- tetragonal CaNi₂Si₂ [I4/mmm], r2SCAN-relaxed structure: r2SCAN + Boltzmann transport with a constant relaxation time (remark: this method missed its lab check on Hall coefficients for a constant mean free path) initial slope dρ_H/dB of the ordinary Hall resistivity for B ∥ a at 295 K (negative if electron-like) 1.09 ×10⁻¹⁰ m³/C, ordinary part of the weak-field Hall coefficient at 295 K for H//c (R_H < 0 if electron-like) 0.432 ×10⁻¹⁰ m³/C, ordinary ⟨R_H⟩ (295 K, B → 0, orientation average) 0.874 ×10⁻¹⁰ m³/C
- orthorhombic YPtAl [Pnma], r²SCAN meta-GGA geometry, axes labelled c, a, b from longest to shortest: HSE06 + Boltzmann transport with a constant relaxation time (remark: the same calculation in r2SCAN missed its lab check on Hall coefficients for a constant mean free path; the mean Hall coefficient's sign depends on the scattering that is assumed) initial slope dρ_H/dB of the ordinary Hall resistivity for B ∥ a at 295 K (negative if electron-like) 3.97 ×10⁻¹⁰ m³/C, ordinary Hall coefficient for B ∥ b and ω_cτ ≪ 1 at 295 K (R_H < 0 for electrons) -0.780 ×10⁻¹⁰ m³/C, ordinary part of the weak-field Hall coefficient at 295 K for H//c (R_H < 0 if electron-like) 4.26 ×10⁻¹⁰ m³/C, ordinary ⟨R_H⟩ (295 K, B → 0, orientation average) 2.48 ×10⁻¹⁰ m³/C
- CsCl-type IrAl, r2SCAN-relaxed structure: PBEsol + Boltzmann transport with a constant relaxation time (remark: the same calculation in r2SCAN missed its lab check on Hall coefficients for a constant mean free path; the mean Hall coefficient's sign depends on the scattering that is assumed) low-field Hall coefficient R_0 at T = 295 K 0.346 ×10⁻¹⁰ m³/C
- monoclinic Lu₂Mo₂C₃ [C2/m], structure optimized with r2SCAN, axes chosen so that a > c > b: r2SCAN + Boltzmann transport with a constant relaxation time (remark: this method missed its lab check on Hall coefficients for a constant mean free path; the mean Hall coefficient's sign depends on the scattering that is assumed; so anisotropic that a polycrystal's value can lie far from the mean) ordinary ⟨R_H⟩ (295 K, B → 0, orientation average) -4.98 ×10⁻¹⁰ m³/C
- tetragonal LaAu₂Si₂ [I4/mmm], r2SCAN-relaxed structure: PBEsol + Boltzmann transport with a constant mean free path (remark: the same calculation in r2SCAN missed its lab check) initial slope dρ_H/dB of the ordinary Hall resistivity for B ∥ a at 295 K (negative if electron-like) 3.91 ×10⁻¹⁰ m³/C, ordinary part of the weak-field Hall coefficient at 295 K for H//c (R_H < 0 if electron-like) 2.06 ×10⁻¹⁰ m³/C, ordinary ⟨R_H⟩ (295 K, B → 0, orientation average) 3.29 ×10⁻¹⁰ m³/C
- cubic Mg₃Pt₂Al [Fd-3m], r2SCAN-relaxed structure: r2SCAN + Boltzmann transport with a constant relaxation time (remark: this method missed its lab check on Hall coefficients for a constant mean free path) low-field Hall coefficient R_0 at T = 295 K -2.05 ×10⁻¹⁰ m³/C
- D019 MgCd₃, r2SCAN-relaxed structure: r2SCAN + Boltzmann transport with a constant relaxation time (remark: this method missed its lab check on Hall coefficients for a constant mean free path) initial slope dρ_H/dB of the ordinary Hall resistivity for B ∥ a at 295 K (negative if electron-like) 1.71 ×10⁻¹⁰ m³/C, ordinary part of the weak-field Hall coefficient at 295 K for H//c (R_H < 0 if electron-like) 0.582 ×10⁻¹⁰ m³/C, ordinary ⟨R_H⟩ (295 K, B → 0, orientation average) 1.33 ×10⁻¹⁰ m³/C
- tetragonal Hf₂Ni₂Sn [P4/mbm], r2SCAN-relaxed structure: r2SCAN+SOC + Boltzmann transport with a constant relaxation time (remark: the same calculation in r2SCAN missed its lab check on Hall coefficients for a constant mean free path; so anisotropic that a polycrystal's value can lie far from the mean) initial slope dρ_H/dB of the ordinary Hall resistivity for B ∥ a at 295 K (negative if electron-like) 1.06 ×10⁻¹⁰ m³/C, ordinary part of the weak-field Hall coefficient at 295 K for H//c (R_H < 0 if electron-like) 3.47 ×10⁻¹⁰ m³/C, ordinary ⟨R_H⟩ (295 K, B → 0, orientation average) 1.86 ×10⁻¹⁰ m³/C
- beta-NbPd3 [Pmmn], r2SCAN structure, axes c < a < b: r2SCAN+SOC + Boltzmann transport with a constant relaxation time (remark: the same calculation in r2SCAN missed its lab check on Hall coefficients for a constant mean free path; a component's sign depends on the scattering that is assumed; so anisotropic that a polycrystal's value can lie far from the mean) initial slope dρ_H/dB of the ordinary Hall resistivity for B ∥ a at 295 K (negative if electron-like) 9.64 ×10⁻¹⁰ m³/C, ordinary Hall coefficient for B ∥ b and ω_cτ ≪ 1 at 295 K (R_H < 0 for electrons) 2.64 ×10⁻¹⁰ m³/C, ordinary part of the weak-field Hall coefficient at 295 K for H//c (R_H < 0 if electron-like) 6.61 ×10⁻¹⁰ m³/C, ordinary ⟨R_H⟩ (295 K, B → 0, orientation average) 6.30 ×10⁻¹⁰ m³/C
- hexagonal SrPtAs [P6₃/mmc], r2SCAN-relaxed structure: LAK + Boltzmann transport with a constant relaxation time (remark: the same calculation in r2SCAN missed its lab check on Hall coefficients for a constant mean free path; so anisotropic that a polycrystal's value can lie far from the mean) initial slope dρ_H/dB of the ordinary Hall resistivity for B ∥ a at 295 K (negative if electron-like) 2.80 ×10⁻¹⁰ m³/C, ordinary part of the weak-field Hall coefficient at 295 K for H//c (R_H < 0 if electron-like) 5.30 ×10⁻¹⁰ m³/C, ordinary ⟨R_H⟩ (295 K, B → 0, orientation average) 3.63 ×10⁻¹⁰ m³/C
- SrNiIn4 [Cmcm], r2SCAN structure, axes a < c < b: LAK + Boltzmann transport with a constant mean free path (remark: the same calculation in r2SCAN missed its lab check) initial slope dρ_H/dB of the ordinary Hall resistivity for B ∥ a at 295 K (negative if electron-like) -1.32 ×10⁻¹⁰ m³/C, ordinary Hall coefficient for B ∥ b and ω_cτ ≪ 1 at 295 K (R_H < 0 for electrons) 0.054 ×10⁻¹⁰ m³/C, ordinary part of the weak-field Hall coefficient at 295 K for H//c (R_H < 0 if electron-like) 3.32 ×10⁻¹⁰ m³/C, ordinary ⟨R_H⟩ (295 K, B → 0, orientation average) 0.683 ×10⁻¹⁰ m³/C
- BaSb2 [P21/m], r2SCAN structure, axes b < a < c: LAK + Boltzmann transport with a constant relaxation time (remark: the same calculation in r2SCAN missed its lab check on Hall coefficients for a constant mean free path; without dispersion, so weakly bound layers or chains may lie too far apart; its Fermi surface is small, so slight doping could change this greatly) ordinary ⟨R_H⟩ (295 K, B → 0, orientation average) -678 ×10⁻¹⁰ m³/C
- cubic Pd₅Cu₅B₂ [F-43m], r2SCAN-relaxed structure: LAK + Boltzmann transport with a constant relaxation time (remark: the same calculation in r2SCAN missed its lab check on Hall coefficients for a constant mean free path; may not be converged) low-field Hall coefficient R_0 at T = 295 K -4.44 ×10⁻¹⁰ m³/C
- tetragonal HfSb₂ [P4/nmm], r2SCAN-relaxed structure: PBEsol + Boltzmann transport with a constant relaxation time (remark: the same calculation in r2SCAN missed its lab check on Hall coefficients for a constant mean free path; may not be converged; so anisotropic that a polycrystal's value can lie far from the mean) initial slope dρ_H/dB of the ordinary Hall resistivity for B ∥ a at 295 K (negative if electron-like) 0.820 ×10⁻¹⁰ m³/C, ordinary part of the weak-field Hall coefficient at 295 K for H//c (R_H < 0 if electron-like) -0.150 ×10⁻¹⁰ m³/C, ordinary ⟨R_H⟩ (295 K, B → 0, orientation average) 0.496 ×10⁻¹⁰ m³/C
- IrTe2 [C2], r2SCAN structure, axes b < a < c: LAK + Boltzmann transport with a constant relaxation time (remark: the same calculation in r2SCAN missed its lab check on Hall coefficients for a constant mean free path; without dispersion, so weakly bound layers or chains may lie too far apart; the mean Hall coefficient's sign depends on the scattering that is assumed; so anisotropic that a polycrystal's value can lie far from the mean) ordinary ⟨R_H⟩ (295 K, B → 0, orientation average) -5.90 ×10⁻¹⁰ m³/C
- eta-MgZn₂ [P6₃/mmc], r2SCAN-relaxed structure: HSE06 + Boltzmann transport with a constant mean free path (remark: the same calculation in r2SCAN missed its lab check; a component's sign depends on the scattering that is assumed) initial slope dρ_H/dB of the ordinary Hall resistivity for B ∥ a at 295 K (negative if electron-like) 5.72 ×10⁻¹⁰ m³/C, ordinary part of the weak-field Hall coefficient at 295 K for H//c (R_H < 0 if electron-like) -1.75 ×10⁻¹⁰ m³/C, ordinary ⟨R_H⟩ (295 K, B → 0, orientation average) 3.23 ×10⁻¹⁰ m³/C